Computed values

transition-state theory on rev-vdW-DF2//r²SCAN+rVV10 (no better than guessing on published processes) gives the initial uptake of MoCl5 after the inhibitor pyridine (100 Pa; a full layer wherever it stays) on bare Mo(110) vs. a-SiO₂ (4.1 OH/nm²) (precursor at 10 Pa) (remark: this method missed its lab check on sticking probabilities; first steps on ideal surfaces, not a film's selectivity; one patch of a glass that a learned potential made; the limits are for a further step that takes 1 s or no time; the slab has a lower form; this approach missed its lab check on selectivity; uptake on Mo(110) may be too high; uptake on SiO2 may be too low) a lower limit of log10 of the uptake rate on Mo(110) over that on SiO2 (400 °C) of -4.0, a lower limit of log10 of the uptake rate on Mo(110) over that on SiO2 (550 °C) of -5.8, a upper limit of log10 of the uptake rate on Mo(110) over that on SiO2 (400 °C) of 2.5 and a upper limit of log10 of the uptake rate on Mo(110) over that on SiO2 (550 °C) of 2.8.